First-principles data

1. NiAl2O4 in Imma: r2SCAN+U formation energy -2.7 eV atom⁻¹; vs measured: NiAl2O4 (cubic, Fd-3m): formation enthalpy -1939 kJ/mol (298 K)
2. As7Cu9Mn3Nd2 in P-6: DFT (r2SCAN) E(lowest collinear) − E(noncollinear) 10.5 meV per magnetic atom, stabilisation energy of non-collinear magnetic order at fixed crystal structure 11.7 meV per magnetic atom, noncoplanar stabilization energy relative to the most stable coplanar or collinear spin configuration 0.0 meV per magnetic atom, E(trial's own order) − E(lowest order found, collinear or not) 10.5 meV per magnetic atom, ∠(S_i, S_j) for the closest spins that are neither parallel nor antiparallel 120 deg, stabilization energy of the lowest collinear or noncollinear state relative to the ferromagnet 118 meV per magnetic atom
3. WFe2 in I4/mmm: DFT (r2SCAN) calculated VBM–CBM gap 0.0 eV
4. FeMn2O6Sb in R3: r2SCAN+U formation energy -1.9 eV atom⁻¹
5. SrAgTeF in P4/nmm: hybrid DFT (HSE06) calculated VBM–CBM gap 2.2 eV
6. NaO2Tl in R-3m: DFT (r2SCAN) formation energy -1.2 eV atom⁻¹
7. Al2Pt5Y in I4/mmm: DFT (r2SCAN) G 74 GPa, Young's modulus 196.9 GPa
8. CoV5 in Cmmm: DFT (r2SCAN) formation energy -0.1 eV atom⁻¹
9. Ni4Pd in I4/mmm: DFT (r2SCAN) bulk modulus K 208 GPa
10. AlCCr2 MAX phase in P63/mmc, u: 3.0, j: 0.48, double counting: fixed, bands: pbesol, kelvin: 600: PBEsol+DMFT at 600 K with U = 3 eV, J = 0.48 eV and a fixed double counting minimum of the magnetic-ion character at the VBM and at the CBM (DMFT, 0 if gapless or if the gap is set by a wide band) 0.00 %
11. C15b LaMgNi4: DFT (r2SCAN) (remark: the magnetic order is undecided) maximum magnetic moment on an individual atom 0.24 Bohr magnetons, saturation magnetic polarisation J_s 0.09 T, absolute DOS spin polarization at E_F 59 %, energetic preference for ferromagnetism over the lowest-lying alternative ordering 4 meV per magnetic atom
12. B2CoNb2 in Immm: PBEsol+DMFT at 600 K with a fixed double counting, paramagnetic calculated paramagnetic-phase band gap from dynamical mean-field theory 0.0 eV, DFT+DMFT mass enhancement factor 1.22, Sommerfeld constant per formula unit calculated within DMFT 10.1 mJ/(mol K²), largest DMFT instantaneous local moment m_inst along the spin quantisation axis 1.69 Bohr magnetons, max. long-lived local moment m_z (DMFT, PM phase) 0.19 Bohr magnetons
13. Bi3In2Se7I in Pnma: r2SCAN+rVV10 density ρ 6.78 g/cm3, energy relative to competing phases -6 meV per atom, cohesive energy 3.11 eV atom⁻¹
14. CuGeZr4 in I422: DFT (r2SCAN) G 42 GPa, Young's modulus 112 GPa
15. Nb6Sn5 in Immm: DFT (r2SCAN) density ρ 8.64 g/cm3, energy relative to competing phases -12 meV per atom, cohesive energy 5.17 eV atom⁻¹, Fermi-level density of states 0.50 per eV per atom; vs measured: density 8.6 g/cm³
16. NaO3PbRb in C2/c, (10-1) slab: DFT (r2SCAN) surface energy per unit area 0.5 J/m2
17. InGeSe in R-3m: optB86b-vdW energy of exfoliation 19.4 meV/Å^2, IP of the freestanding monolayer 5.64 eV, total magnetic moment per area of an isolated single layer 0 μB per nm², calculated difference between the minimum direct gap and the fundamental band gap of the freestanding monolayer 0.00 eV, calculated band gap increase from bulk to freestanding monolayer 0.708 eV
18. BaCo2Ge2 in I4/mmm: DFT (PBEsol) G 43 GPa, Young's modulus 108 GPa
19. O39Sr16V12 in P1: r2SCAN+U bulk modulus K 148 GPa
20. Gd2O4Sr in Pnma: DFT (r2SCAN) density ρ 7.30 g/cm3, energy relative to competing phases -1 meV per atom, cohesive energy 6.53 eV atom⁻¹
21. AgBi in P63/mmc: r2SCAN+rVV10 formation energy 0.1 eV atom⁻¹
22. CrMnSb2 in P-3m1: DFT (r2SCAN) maximum magnetic moment on an individual atom 3.95 Bohr magnetons, saturation magnetic polarisation J_s 0.95 T, absolute DOS spin polarization at E_F 64 %, energetic preference for ferromagnetism over the lowest-lying alternative ordering 53 meV per magnetic atom
23. delta-AlH3O3, (100) slab: r2SCAN+rVV10 surface energy per unit area 1.0 J/m2
24. BiLaSn in Cmcm, (150) slab: DFT (r2SCAN) E_vac − E_F 3.8 eV
25. Co3CuY4 in Pmm2: DFT (r2SCAN) calculated VBM–CBM gap 0.0 eV
26. PtCrO4 in I41md: hybrid DFT (HSE06) calculated direct band gap 0.86 eV, density ρ 8.61 g/cm3, energy relative to competing phases 38 meV per atom
27. B2BaSe6 in Cmce: DFT (r2SCAN) G 12 GPa, Young's modulus 31 GPa
28. Al2BiP in I-42d: hybrid DFT (HSE06) calculated VBM–CBM gap 1.4 eV
29. FeIr4 in I4/m: r2SCAN with spin-orbit coupling, self-consistent K (self-consistent r2SCAN+SOC) 2.10 MJ/m³, magnetocrystalline anisotropy energy (MAE) per magnetic atom from self-consistent r²SCAN calculations 0.907 meV
30. AgAlCdTe3 in C2221: hybrid DFT (HSE06) B (HSE06) 42.9 GPa, HSE06 shear modulus G 17 GPa, E (HSE06) 44 GPa
31. AgInSe4Si in I-4: hybrid DFT (HSE06) calculated direct band gap 2.34 eV, density ρ 5.12 g/cm3, energy relative to competing phases 12 meV per atom
32. hetaerolite (Mn2O4Zn): r2SCAN+U net spin moment 0.0 μB/atom